Computed values

| formula | system | theory | remark | (2-/0) thermodynamic transition level below the conduction band edge [eV] |
|---|---|---|---|---|
| interstitial O in amorphous InGaZnO4 of low density (4.75 g/cm³) | at a site where it rests at charge 0 as a peroxide ion, with O bonded to Zn at 1.96 Å, Ga at 2.13 Å, and O bonded to Zn at 2.02 Å, In at 2.16 Å | HSE06 (relaxed in HSE06) | a learned potential made the glass; not checked against measurements, and a related check on crystals missed; the RPA puts such levels lower in energy; one site in one model | 0.97 |